First-principles data

Cl_i in low-density a-InGaZnO4 (ρ = 4.75 g/cm³), charge -1, as a chloride ion, with Cl bonded to In at 2.56 Å, In at 2.74 Å | DFT (r2SCAN) (remark: a learned potential made the glass) | largest harmonic vibrational wavenumber with only the defect atoms free to move 220 cm⁻¹ | net Bader charge of that chlorine atom -0.68 e
α-quartz SiO2 [P3221], C on Si's site next to Sn on Si's site, charge 0, C1 symmetry, local vibrational mode: the 3rd highest of 5, in a phonon gap | DFT (r2SCAN) (remark: its lab check passed, but had no case like this; the structure may be metastable in r2SCAN) | change in harmonic wavenumber when the defect's carbon-12 atom is replaced by carbon-13 -19.0 cm⁻¹ | Δω_harm (¹⁶O → ¹⁸O at an O site 1.41 Å from the defect C) -8.1 cm⁻¹